Simulation summary

CdCu2SiSe2Te2 [#42] | PBEsol | enthalpy of formation: -0.23 eV per atom
Sr2TlInBr5Cl [P1] | MACE-MPA-0 (machine-learned potential) | enthalpy of formation: -1.78 eV per atom
Li3Ba [#47] | PET-OMat-S (machine-learned potential) | enthalpy of formation: 0.05 eV per atom
Al5N2PAs2 [#160] | r2SCAN | enthalpy of formation: -0.65 eV per atom
CuIn4 [Pm-3m] | SOGGA | enthalpy of formation: 0.18 eV per atom
AlCoVLi [#216] | HSE06 | enthalpy of formation: -0.14 eV per atom
AuPt2Mg3 [#123] | PBEsol | enthalpy of formation: -0.74 eV per atom
HgZnSSe [P63mc] | PBEsol | enthalpy of formation: -0.45 eV per atom
Ni6Ge2Si [#174] | r2SCAN | enthalpy of formation: -0.34 eV per atom
Sn2Ag2La [#139] | r2SCAN | enthalpy of formation: -0.48 eV per atom
Ga6RhLa [#123] | PBEsol | enthalpy of formation: -0.57 eV per atom
Ru3As2 [P-3m1] | PBEsol | enthalpy of formation: -0.08 eV per atom
Cd2Zn2SSe3 [Amm2] | r2SCAN | enthalpy of formation: -0.81 eV per atom
SnAlNb4C2 [#187] | r2SCAN+SOC | enthalpy of formation: -0.56 eV per atom
Mo2Ta2CN [#6] | PBEsol | enthalpy of formation: -0.52 eV per atom
SnInTi6 [#200] | PET-OMAD-S (machine-learned potential) | enthalpy of formation: -0.25 eV per atom